First-principles data

| crystal | space group | case | expt. | theory | result |
|---|---|---|---|---|---|
| calcium tin sulfide Ca2SnS4 | Pmn2_1, No. 31 | (010)-oriented surface | - | r2SCAN+rVV10 | surface energy γ 0.3 J/m^2 |
| NaCl-type hafnium(IV) carbide | - | spin-restricted | HfC (NaCl type, Fm-3m): cohesive energy = 8.225 eV per atom; HfC (fcc, Fm-3m): density = 12.3 g/cm³ | r2SCAN | crystallographic density Dx 12.66 g cm⁻³; cohesive energy (E_coh) 8.07 eV/atom; D(EF) 0.115 per eV per atom |
| zinc zirconium titanium telluride Zn2ZrTiTe6 | Pm, No. 6 | spin-restricted | - | r2SCAN+rVV10 | computed energy band gap 0.0 eV |
| Ga3Bi5 intermetallic | C2/m, No. 12 | - | - | r2SCAN+rVV10 | volume per atom 29 Å3/atom |
| Fe2CuGe | P63/mmc | - | - | r2SCAN | crystallographic density Dx 7.75 g cm⁻³; decomposition energy (negative if stable) 269 meV per atom; cohesive energy (E_coh) 4.06 eV/atom; D(EF) 0.32 per eV per atom |
| aluminum molybdenum oxide Al2MoO5 | C2/m, No. 12 | - | - | r2SCAN | crystallographic density Dx 4.38 g cm⁻³; decomposition energy (negative if stable) 66 meV per atom; cohesive energy (E_coh) 6.17 eV/atom |
| KNa2Sb | P-3m1 | - | - | HSEsol | volume per atom 32 Å3/atom |
| calcium lanthanum iron oxide CaLaFeO4 | P4/nmm, No. 129 | - | - | r2SCAN+U | shear modulus G 71 GPa; Young's modulus (Y) 184 GPa |